Compound; System; Method; Remark; Participation of the named motion in the band [%]
clean Mo(110); "band of the symmetric stretch of H bonded to B and Mo (mixed with the antisymmetric stretch of H bonded to B and Mo; the highest in wavenumber of 3 such; one mode per cell) at the reacting site after the step BH3 → BH2* + H*, 1.1 nm² cell"; r2SCAN+rVV10; the product may have lower forms; 64
α-cristobalite SiO2(101) surface with 4.9 single silanol groups per nm²; "band of the rock of CH3 bonded to N (the higher in wavenumber of 2 such; 3 modes per cell) at the reacting site after the step Hf-O-H* + Zr(NMe2)4 → Hf-O-Zr(NMe2)3* + HNMe2 (earlier: HfCl4 binds at O-H and loses Cl as HCl, then H2O replaces the grafted group's Cl with OH, releasing HCl (three times)), 1.6 nm² cell"; r2SCAN+rVV10; the product may have lower forms; 68